{"formula": "AsBaPd", "sg": "No. 187", "xc": "DFT (PBEsol)", "remark": "without LO-TO splitting", "highest zone-center phonon [cm-1]": 211}
{"formula": "Ag₄Mg₃Sc", "sg": "No. 123", "xc": "DFT (PBEsol)", "remark": "without LO-TO splitting", "highest zone-center phonon [cm-1]": 249}
{"formula": "LaCo2Ag", "sg": "P4/mmm", "xc": "r2SCAN meta-GGA", "remark": "without LO-TO splitting", "highest zone-center phonon [cm-1]": 194}
{"formula": "Ba3SrO4", "sg": "Cmmm", "xc": "r2SCAN+D3(BJ)", "remark": "without LO-TO splitting", "highest zone-center phonon [cm-1]": 422}
{"formula": "2H-tungsten ditelluride", "case": "+0.8% biaxial strain in the (0001) plane", "xc": "DFT-LDA", "remark": "without LO-TO splitting", "highest zone-center phonon [cm-1]": 245}
{"formula": "SrZn2GaSn", "sg": "Imm2", "xc": "PET-MAD-S 1.6 (machine-learned potential)", "remark": "without LO-TO splitting", "highest zone-center phonon [cm-1]": 212}
{"formula": "CaCd₅", "sg": "No. 191", "xc": "DFT (PBEsol)", "remark": "without LO-TO splitting", "highest zone-center phonon [cm-1]": 181}
{"formula": "low-pressure magnesium boron nitride", "case": "-0.8% biaxial strain in the (10-10) plane", "xc": "DFT (PBEsol)", "remark": "without LO-TO splitting", "highest zone-center phonon [cm-1]": 1819}